Computed values

Q: What does PBEsol ΔSCF on r2SCAN geometries give for Ga on Si's site next to interstitial Na in diamond cubic Si (space group Fd-3m) (charge 0, atom: Na with 1 Ga at 2.50 Å and 9 Si at 2.53 to 2.79 Å, part of the defect) (remark: such values missed their lab check, which had only other elements; one k-point can split like atoms by about 0.3 eV)?
A: The Na 1s core-level shift with respect to the sodium interstitial in the +1 charge state is -0.48 eV.

Q: What does HISS give for amorphous indium zinc oxide (In:Zn = 1:2 in atomic ratio) with interstitial hydrogen (model 5 (156 atoms/cell), Fermi level at E_C, reservoir ½H₂) (remark: a learned potential made the glass; the activation energy is too high, to judge by measurements)?
A: The sum of the lowest formation energy and the long-range migration barrier, charge +1 is 0.30 eV.

Q: What does HSE06-D3//r2SCAN+rVV10 give for GaEt3 adsorbed on hydroxylated monoclinic HfO2(-111), with 2.3 terminal OH, 2.3 bridging OH and 2.3 H2O per nm² (0.76 intact molecules per nm²) (remark: not checked against measurements; a bond of the surface opens)?
A: The adsorption energy E_ads (negative = exothermic) is -1.35 eV.

Q: What does harmonic transition-state theory on RPBE//rev-vdW-DF2 give for the reaction step c-C5H5* → CHCHCHCHCH* over Mo(110)?
A: The base-10 logarithm of the forward reaction rate constant in s⁻¹ at 200 °C is 6.2, the base-10 logarithm of the forward reaction rate constant in s⁻¹ at 300 °C is 7.4, the base-10 logarithm of the forward reaction rate constant in s⁻¹ at 400 °C is 8.2 and the log10 k_r (s⁻¹) for the reverse reaction at 300 °C is 3.1.